one-shot HSE06 on r2SCAN+rVV10 orbitals and geometries gives a freestanding ZrO2 membrane with (010) faces and 4 cation layers, derived from the polar oIII polymorph (Pca2_1) (polar axis c, bare) (remark: not checked against measurements; it may have no barrier to the lower form; only metastable) a surface energy (mean of both faces) of 1.73 J/m2 and an energy relative to the bulk monoclinic (P21/c) phase of 785.4 meV per cation.
TASK on r2SCAN geometries gives F-43m AlP containing 7.6×10²⁰ cm⁻³ of O_P defects (3.12% of P sites) (periodic array of neutral dopants, at the undoped r2SCAN lattice, site symmetry 3m, no spin-orbit coupling) (remark: not checked against measurements; other states lie between the host-like edges) a computed change in the band gap on doping (between the host-like band edges) of 0.062 eV.